Simulation summary

When an O vacancy near the interface of SiO2 on Si(111) (4.5 Å into the amorphous SiO2 from interface 1, at a site bonded to 2 Si) is calculated with DFT (r2SCAN) (remark: one site in one model; one charge is only metastable; the same calculation in HSE06 missed its lab check), the transition level above valence band of Si (+2/+1) is -0.97 eV, the transition level above valence band of Si (+2/0) is -1.53 eV and the transition level above valence band of Si (+1/0) is -2.09 eV.

We ran DFT (r2SCAN) on an O vacancy near the interface of HfO2/SiO2 on Si(001) (model 2) (1.0 Å into the amorphous SiO2 from interface 1, the upper (001) face of Si against SiO2) (remark: one site in one model; one charge is only metastable; the same calculation in HSE06 missed its lab check) and found that its transition level above valence band of Si (+2/0) is -1.03 eV.

When an F-decorated regular Si-Si bond near the Si₄O₅N₂/Si(001) interface (0.1 Å into the amorphous Si4O5N2 from interface 2) is calculated with TASK (remark: one site in one model; its depth differs with its charge; the same calculation in HSE06 missed its lab check), the transition level above valence band of Si (+1/0) is 0.24 eV.

We ran DFT (r2SCAN) on interstitial H near the interface of HfO2 on Si(001) (0.8 Å into the amorphous HfO2 from interface 2, the lower (001) face of Si against HfO2, bonded to 1 O at charge +1, bonded to 2 Hf at charge -1) (remark: one site in one model; one charge is only metastable; its rebonding leaves an atom further out short of a bond; its depth differs with its charge; the same calculation in HSE06 missed its lab check) and found that its transition level above valence band of Si (0/-1) is -0.47 eV.